Simulation summary

With rev-vdW-DF2, we obtain for TaHCp2(NH) adsorbed on N-terminated ε-TaN(10-11) a Ta–H bond length in the adsorbate of 1.80 Å and a Ta–N bond length in the adsorbate of 2.04 Å.